First-principles data

- orthorhombic Ti4MgC2N3 (No. 71), (0 0 1) facet: the study of adsorption in HSE06+D4 (starting from r²SCAN's structures) adsorption energy ΔE_H calculated with HSE06+D4 -0.32 eV, adsorption energy ΔE_Cl calculated with HSE06+D4 -1.13 eV, E_ads(H) − E_ads(Cl) (HSE06+D4) 0.80 eV
- hexagonal Au2Ta3N2 (No. 194), (0001) facet, slab: large: r2SCAN meta-GGA E_ad of H using r²SCAN -0.24 eV
- Zn12As7Te2 (Cm): r2SCAN meta-GGA formation energy per atom -0.3 eV per atom
- cubic AlCu2O4 (No. 227): r2SCAN meta-GGA largest atomic magnetic moment 0.89 Bohr magnetons, magnetisation μ_0M 0.52 T, magnitude of the spin polarisation of the Fermi-level density of states 100 %
- LiCaLaWO6 (P21), (10-1) surface: r2SCAN meta-GGA surface energy σ 0.9 J m-2
- monoclinic RbGeI2Cl (No. 8): r²SCAN+rVV10 computed E_gap 0.7 eV
- Li2PbTeO6 (R3): HSE06 hybrid DFT computed E_gap 2.5 eV
- orthorhombic Al9Cu2Y3 (No. 71), (0 0 1) facet: r2SCAN meta-GGA E_vac − E_F 3.7 eV